DFT results

| compound | space group | system | theory | remark | result |
|---|---|---|---|---|---|
| Mo$_3$Se$_4$S$_2$ | P3m1 | n-type conduction | r2SCAN with spin–orbit coupling | The undoped crystal's own electrons and holes change the coefficient by 10 μV/K or more up to 10¹⁸ per cm³ at 600 K and up to 10¹⁹ at 900 K, and the second set's often at heavier doping and lower temperature too. Those values hang on the gap, and on giving electrons and holes the same relaxation time. r2SCAN usually makes a gap too narrow. HSE06 gives these bands a gap of 0.83 eV | maximum PF/τ at 300 K 5.6 ×10¹⁰ W/(m K² s); maximum PF/τ at 600 K 10 ×10¹⁰ W/(m K² s); maximum PF/τ at 900 K 14 ×10¹⁰ W/(m K² s) |
| Mg3N2 | Ia-3 | holes | HSE06 with spin–orbit coupling | - | maximum PF/τ at 300 K 22 ×10¹⁰ W/(m K² s); maximum PF/τ at 600 K 30 ×10¹⁰ W/(m K² s); maximum PF/τ at 900 K 34 ×10¹⁰ W/(m K² s) |
| K5CuSb2 | R-3m | electrons | r2SCAN with spin–orbit coupling | - | maximum PF/τ at 300 K 11 ×10¹⁰ W/(m K² s); maximum PF/τ at 600 K 32 ×10¹⁰ W/(m K² s); maximum PF/τ at 900 K 47 ×10¹⁰ W/(m K² s) |
| ScWN3 | P21/m | holes | r2SCAN with spin–orbit coupling | - | maximum PF/τ at 300 K 13 ×10¹⁰ W/(m K² s); maximum PF/τ at 600 K 28 ×10¹⁰ W/(m K² s); maximum PF/τ at 900 K 42 ×10¹⁰ W/(m K² s) |
| LaZnSbO | P4/nmm | mobile holes (h⁺) | HSE06 with spin–orbit coupling | - | maximum PF/τ at 300 K 7.2 ×10¹⁰ W/(m K² s); maximum PF/τ at 600 K 25 ×10¹⁰ W/(m K² s); maximum PF/τ at 900 K 46 ×10¹⁰ W/(m K² s) |
| NaBaPdH3 | P63/mmc | holes | HSE06 with spin–orbit coupling | - | maximum PF/τ at 300 K 11 ×10¹⁰ W/(m K² s); maximum PF/τ at 600 K 26 ×10¹⁰ W/(m K² s); maximum PF/τ at 900 K 36 ×10¹⁰ W/(m K² s) |
| Sr2Nb2O7 | Cmcm | electrons | HSE06 with spin–orbit coupling | - | (S²σ/τ)_max at T = 600 K subject to abs(S) ≥ 100 μV/K 9.3 ×10¹⁰ W/(m K² s) |
| K$_4$ZnAs$_2$ (potassium zinc arsenide) | R$\bar{3}$m | mobile holes (h⁺) | HSE06 with spin–orbit coupling | - | maximum PF/τ at 300 K 17 ×10¹⁰ W/(m K² s); maximum PF/τ at 600 K 18 ×10¹⁰ W/(m K² s); maximum PF/τ at 900 K 18 ×10¹⁰ W/(m K² s) |
| GaNbO$_4$ (gallium niobium oxide) | P2/c | mobile holes (h⁺) | HSE06 with spin–orbit coupling | - | maximum PF/τ at 300 K 30 ×10¹⁰ W/(m K² s); maximum PF/τ at 600 K 48 ×10¹⁰ W/(m K² s); maximum PF/τ at 900 K 52 ×10¹⁰ W/(m K² s) |
| ZnInAlTeSe3 | P1 | electrons | r2SCAN with spin–orbit coupling | - | maximum PF/τ at 300 K 4.0 ×10¹⁰ W/(m K² s); maximum PF/τ at 600 K 16 ×10¹⁰ W/(m K² s); maximum PF/τ at 900 K 31 ×10¹⁰ W/(m K² s) |
| Mg(NO3)2·2H2O | P21/c | electrons | HSE06 with spin–orbit coupling | - | maximum PF/τ at 300 K 8.5 ×10¹⁰ W/(m K² s); maximum PF/τ at 600 K 14 ×10¹⁰ W/(m K² s); maximum PF/τ at 900 K 15 ×10¹⁰ W/(m K² s) |
| Tl3BSe3 | P21/m | electrons | HSE06 with spin–orbit coupling | - | maximum PF/τ at 300 K 9.6 ×10¹⁰ W/(m K² s); maximum PF/τ at 600 K 23 ×10¹⁰ W/(m K² s); maximum PF/τ at 900 K 38 ×10¹⁰ W/(m K² s) |